Calculated properties

gaseous PBr3, name: phosphorus tribromide
functional: ωB97X-D3(BJ)
P-Br distance (center to ligand): 2.206 Å
smallest Br-P-Br angle: 100 degrees
largest Br-P-Br angle: 101 degrees